pseudomorphic palladium on aluminum (111) | r2SCAN+rVV10 | biaxial misfit strain (positive if stretched) (against its own fcc (111)): 2.5 %
epitaxial Au lattice-matched in-plane to TiN(111), with a full layer of O at the positions of the next N atoms | r2SCAN+rVV10 | biaxial misfit strain (positive if stretched) (against its own fcc (111)): 3.0 %
pseudomorphic zirconium on niobium (100) | r2SCAN+rVV10 | biaxial misfit strain (positive if stretched) (against fcc (100) at the same volume per atom): 2.8 %
pseudomorphic iridium on osmium (0001) | r2SCAN+rVV10 | biaxial misfit strain (positive if stretched) (against its own fcc (111)): 0.7 %
pseudomorphic nickel on rhenium (0001) | r2SCAN+rVV10 | biaxial misfit strain (positive if stretched) (against its own fcc (111)): 12.3 %
pseudomorphic nickel on silver (110) | r2SCAN+rVV10 | biaxial misfit strain (positive if stretched) (against its own fcc (110)): 17.6 %
pseudomorphic rhodium on aluminum (111) | r2SCAN+rVV10 | biaxial misfit strain (positive if stretched) (against its own fcc (111)): 5.3 %
pseudomorphic tungsten on rhodium (110) | r2SCAN+rVV10 | biaxial misfit strain (positive if stretched) (against fcc (110) at the same volume per atom): -4.9 %
pseudomorphic ruthenium on rhodium (110) | r2SCAN+rVV10 | biaxial misfit strain (positive if stretched) (against fcc (110) at the same volume per atom): 0.5 %
pseudomorphic niobium on molybdenum (100) | r2SCAN+rVV10 | biaxial misfit strain (positive if stretched) (against its own bcc (100)): -4.6 %
pseudomorphic palladium on osmium (0001) | r2SCAN+rVV10 | biaxial misfit strain (positive if stretched) (against its own fcc (111)): -0.7 %
pseudomorphic Mo/TaC(100) with a clean substrate surface | r2SCAN+rVV10 | biaxial misfit strain (positive if stretched) (against its own bcc (100)): 0.2 %
pseudomorphic silver on aluminum (111) | r2SCAN+rVV10 | biaxial misfit strain (positive if stretched) (against its own fcc (111)): -2.1 %
pseudomorphic titanium on palladium (111) | r2SCAN+rVV10 | biaxial misfit strain (positive if stretched) (against its own hcp (0001)): -6.0 %
pseudomorphic cobalt on rhodium (110) | r2SCAN+rVV10 | biaxial misfit strain (positive if stretched) (against fcc (110) at the same volume per atom): 8.9 %
pseudomorphic Ti on the bare W-face of WC(0001) | r2SCAN+rVV10 | biaxial misfit strain (positive if stretched) (against its own hcp (0001)): -0.7 %